We ran r²SCAN on PuCdLiO5 (No. 15) and found that its hole mass (along b) is 2.1 m_e, its hole mass (at 4° from c) is 4.1 m_e and its hole mass (at 4° from the normal to the bc plane) is 21 m_e. We ran r2SCAN+rVV10 on TmBr2F (Immm) and found that its electron effective mass is 0.68 electron masses. We ran r²SCAN on Ga2RuY (No. 62) and found that its states at the Fermi level per eV per atom of its element (Y 4d) is 0.37, its states at the Fermi level per eV per atom of its element (Ru 4d) is 0.47, its states at the Fermi level per eV per atom of its element (Ga 4s) is 0.015 and its states at the Fermi level per eV per atom of its element (Ga 4p) is 0.20. When BiY4PSe2 (No. 10) is calculated with r2SCAN+rVV10, the states at the Fermi level is 0.38 per eV per atom. We ran r2SCAN+U on MnKHP3O10 (No. 15) and found that its electron density of states mass is 1.7 m_e, its effective density of conduction states at 300 K is 5.7e+19 per cm³, its distance to the next conduction band of its spin is 0.99 eV, its hole mass is 4.5 m_e, its hole density of states mass is 4.1 m_e and its effective density of valence states at 300 K is 2.1e+20 per cm³. When CrTl3Rb3Cl8 (No. 12) is calculated with r2SCAN+U+rVV10, the effective density of valence states at 300 K is 4.7e+20 per cm³, the distance to the next valence band of its spin is 0.79 eV and the distance to the valence top of the other spin is 1.46 eV. We ran r²SCAN on Mg7La4Ge6 (No. 12) and found that its interband ε2 (0.5 eV) is 20, its interband ε2 (0.75 eV) is 17, its interband ε2 (1 eV) is 19, its interband ε2 (1.25 eV) is 17, its interband ε2 (1.5 eV) is 19 and its interband ε2 (2 eV) is 21. When CuNi (No. 12) is calculated with r²SCAN, the elastic constant (C46) is 0.0 GPa. When Au2Cu8Ge (No. 12) is calculated with r²SCAN, the colour CIELAB (L*) is 86, the colour CIELAB (a*) is 0.00, the colour CIELAB (b*) is 6 and the colour CIELAB (C*) is 6. When Li8BaAg4 (I4/mmm) is calculated with r²SCAN, the mean Bader charge (Li) is 0.85 e, the mean Bader charge (Ba) is 1.05 e and the mean Bader charge (Ag) is -1.95 e. We ran r²SCAN on PuTl2Li2S4 (No. 12) and found that its electron effective mass is 7.10 electron masses. We ran r²SCAN on CoMg2La3 (No. 65) and found that its unscreened plasma energy of free electrons is 3.11 eV, its least unscreened plasma energy over polarisations is 2.70 eV, its lowest plasmon is 10.31 eV, its plasmonic quality −ε1/ε2 at 633 nm is 0.46, its sunlight absorbed by an opaque piece is 35 % and its daylight through a 10 nm film is 25 %. We ran r2SCAN+rVV10 on InRb4I5 (No. 79) and found that its electron mass (along c) is 0.17 m_e. We ran r²SCAN on In5IrSr (No. 123) and found that its plasma frequency is 4.65 eV, its rms Fermi velocity is 7.96 ×10⁵ m/s, its resistivity times mean free path is 19.0 ×10⁻¹⁶ Ω m², its lowest plasma frequency is 4.06 eV, its highest plasma frequency is 4.92 eV and its resistivity times mean free path along best axis is 16.8 ×10⁻¹⁶ Ω m². We ran r²SCAN on TiMn2Na3Se6 (No. 12) and found that its site moments (Mn) is 4.17 μB and its site moments (Ti) is 0.26 μB. We ran r2SCAN+rVV10 on the Mössbauer hyperfine parameters of 119Sn in SnSr2BaCl8 (No. 47) and found that its isomer shift against CaSnO3 or SnO2 (Sn) is 4.40 mm/s, its quadrupole splitting (Sn) is -0.12 mm/s, its field gradient Vzz (Sn) is 1.38 ×10²¹ V/m² and its field gradient's asymmetry (Sn) is 0.37. When the Mössbauer hyperfine parameters of 121Sb in AlHf4C2Sb (No. 187) is calculated with r²SCAN, the isomer shift against InSb (Sb) is 0.27 mm/s, the quadrupole coupling (Sb) is 8.58 mm/s, the field gradient Vzz (Sb) is -19.6 ×10²¹ V/m² and the field gradient's asymmetry (Sb) is 0.00. When Ag4Pd2Sr (No. 139) is calculated with r²SCAN, the mean Bader charge (Sr) is 1.41 e, the mean Bader charge (Pd) is -0.33 e and the mean Bader charge (Ag) is -0.19 e. We ran r²SCAN on Al5HfSc4 (No. 123) and found that its field gradient Vzz (Hf) is 11.5 ×10²¹ V/m², its field gradient's asymmetry (Hf) is 0.00, its quadrupole coupling size (Hf) is 939 MHz and its highest NQR line (Hf) is 201 MHz. We ran r²SCAN on Ga2Pd4Ca (No. 136) and found that its electrons per atom (filled shells, Pd 4d) is 9.3, its band centre from the Fermi level (filled shells, Pd 4d) is -3.02 eV, its electrons per atom (filled shells, Ga 4s) is 1.3, its band centre from the Fermi level (filled shells, Ga 4s) is -6.74 eV, its electrons per atom (filled shells, Ga 4p) is 2.2 and its band centre from the Fermi level (filled shells, Ga 4p) is -3.15 eV. We ran HSE06 on RhCsAs (No. 129) and found that its calculated band gap is 0.00 eV. When Sc2Zn3Al3 (Amm2) is calculated with r²SCAN, the plasma frequency is 4.50 eV, the rms Fermi velocity is 5.77 ×10⁵ m/s, the resistivity times mean free path is 15.4 ×10⁻¹⁶ Ω m², the lowest plasma frequency is 4.16 eV, the highest plasma frequency is 4.91 eV and the resistivity times mean free path along best axis is 11.0 ×10⁻¹⁶ Ω m². When Cu2Hf (No. 191) is calculated with r²SCAN, the interband ε2 (3 eV) is 11 and the interband ε2 (5 eV) is 5.6. We ran r²SCAN on lithium arsenide (No. 194) and found that its electron effective mass is 0.31 electron masses.